Compound	Space group	Case	Functional	Remark	Result
Al<sub>2</sub>ZnCa<sub>8</sub>	C2/m, no. 12	-	r2SCAN	-	electric field gradient V<sub>zz</sub> at Zn -0.31 ×10²¹ V/m²; EFG asymmetry (Zn) 0.77; Zn quadrupolar coupling constant C<sub>Q</sub> (absolute value) 0.915 MHz; maximum zinc nuclear quadrupole resonance (NQR) frequency 0.252 MHz; electric field gradient V<sub>zz</sub> at Al -1.29 ×10²¹ V/m²; EFG asymmetry (Al) 0.80
InFe<sub>2</sub>Sc<sub>2</sub>	C2/m, no. 12	-	r2SCAN + SOC	-	MAE/V 0.38 MJ/m³; magnetic anisotropy energy (MAE) 0.11 meV per magnetic atom
BiGaCo<sub>2</sub>Nb<sub>2</sub>	I-42d, no. 122	-	HSE06 + SOC	-	ratio of a-axis electrical conductivity to relaxation time at 600 K without doping 4.1e-05 ×10¹⁸ per Ω m s; ratio of a-axis electrical conductivity to relaxation time at 900 K without doping 0.0052 ×10¹⁸ per Ω m s; σ<sub>cc</sub>/τ at zero doping and T = 600 K 2.9e-05 ×10¹⁸ per Ω m s; σ<sub>cc</sub>/τ at zero doping and T = 900 K 0.0037 ×10¹⁸ per Ω m s
Rh<sub>5</sub>Ni<sub>2</sub>Fe	I4/mmm, no. 139	-	r2SCAN + SOC	-	μ<sub>orb</sub> of Fe (spins ∥ c) 0.055 μ_B; m<sub>orb</sub>(Fe) for M ∥ a 0.059 μ_B
CoFeYGe<sub>2</sub>	I-4m2, no. 119	-	r2SCAN	-	net magnetization 0.0 μ_B/atom
InGaAs<sub>2</sub>(001)–V<sub>5</sub>Si<sub>3</sub> interface	-	-	r2SCAN	-	interfacial energy 1.25 J m⁻²
tetragonal Ni6IrPd	P4/mmm, no. 123	-	r2SCAN + SOC	-	MAE/V 5.15 MJ/m³; magnetic anisotropy energy (MAE) 0.43 meV per magnetic atom; anisotropy field 17 T; magnetic hardness parameter √(K/(μ₀M_s²)) 3.25; BH_max limit 122 kJ/m³
trigonal CaInMoF6	P-31c, no. 163	-	r2SCAN + SOC	-	μ<sub>orb</sub> of Mo (spins ∥ c) -0.074 μ_B; orbital moment μ<sub>L</sub> of Mo with magnetisation parallel to [1 −1 0] -0.067 μ_B
Pr3Pd6Sb5	Pmmn	neutral Sb vacancy, site 2a at 0.25 0.25 0.84, Sb-rich	r2SCAN	ends as Pd on Sb's site, 4.0 Å from a vacancy of Pd	E<sub>f</sub> 1.9 eV
RuLa<sub>2</sub>Ba	Pmmn, no. 59	-	r2SCAN	-	net magnetization 0.0 μ_B/atom
Ba4AsP	P4/mmm	-	r2SCAN+rVV10	-	energy above hull (E<sub>hull</sub>) 12 meV/atom; energy of cohesion 3.68 eV per atom; density of states at the Fermi energy 0.45 per eV per atom; γ<sub>bare</sub> 6.36 mJ/(mol K²); density ρ 4.74 g/cm3
strontium monofluoride (SrF)	P4/nmm, no. 129	-	r2SCAN+rVV10	-	net magnetization 0.0 μ_B/atom